DFT results

Task: estimate the PET-MAD-S 1.6 (machine-learned potential) result for MgTiOs₂ in #65.
Answer: cell volume per atom 14.9 A^3/atom

Task: estimate the HISS result for trirutile Li₂GeF₆ (101) (8.1 Å thin film).
Answer: electron affinity χ 1.43 eV

Q: What does DFT-r2SCAN give for CaZrP₂O₈ in #12?
A: The cell volume per atom is 13.2 A^3/atom.

Q: What does r2SCAN+SOC give for CaTi₂In₄ in #139?
A: The heat of formation is -0.35 eV atom⁻¹.

Task: estimate the PBEsol+SOC result for a slab cut parallel to the (111) plane of MoO₂ (thickness t ≈ 8 Å) (remark: doubtful).
Answer: work function 4.75 eV

Task: estimate the DFT-PBEsol result for a neutral Ag vacancy in Pt4Ag in R-3m (35-atom cell, Ag-rich).
Answer: formation energy 1.08 eV

Q: What does DFT-HSE06 give for a neutral vacancy on the silicon sublattice (VSi) (next to 4 Ge) in ordered Si₀.₅Ge₀.₂₅Sn₀.₂₅ in #160 (cell size N_atoms = 32)?
A: The calculated electronic gap between occupied and empty levels is 0.000 eV.

Q: What does PBEsol+SOC give for GdSeO₃Cl (010) in #62 (3.5 Å thin film)?
A: The VBM depth below vacuum is 7.03 eV.

Task: estimate the DFT-HSE06 result for Tl₃SeF (010) in #11 (8.5 Å thin film).
Answer: calculated energy gap 2.27 eV

Task: estimate the DFT-r2SCAN result for a neutral vacancy on the arsenic sublattice (VAs) (next to 2 B and 2 Ga) in InGa₄BAs₆ in #115 (cell size N_atoms = 24).
Answer: mean outward NN displacement Δr around the defect 0.034 angstrom and maximum host-atom displacement 0.476 angstrom

Q: What does TASK give for Pb₃CdTe₄ in #65 (remark: doubtful: the gap is so narrow that the bands may be inverted)?
A: The harmonic mean of the directional hole effective masses is 0.106 m_0.

Q: What does r2SCAN+D3(BJ) give for NbMoSe₃Te in #31?
A: The heat of formation is -0.72 eV atom⁻¹.